Computed values

Sr<sub>5</sub>MgSe<sub>5</sub>S (Cm) by evGW@r2SCAN -> computed band gap 4.0 eV
Rb<sub>2</sub>NaLiSe<sub>2</sub> (P-4m2) by AM05 -> computed band gap 2.3 eV
Al3InAsSb3 (Cm) by hybrid DFT (HSE06) -> computed band gap 1.5 eV
La<sub>2</sub>TiInO<sub>6</sub> (R-3) by hybrid DFT (HSE06) -> computed band gap 2.4 eV
Fe4GaZn (P-1) by DFT (LDA) -> computed band gap 0.0 eV
HfPd2Si (P63/mmc), on the lattice of HfPd2Al by hybrid DFT (HSE06) -> computed band gap 0.0 eV
dipotassium tellurate (I4/mmm) by DFT (PBEsol) -> computed band gap 1.3 eV
LiCa<sub>2</sub>AgF<sub>6</sub> (R3) by hybrid DFT (HSE06) -> computed band gap 5.2 eV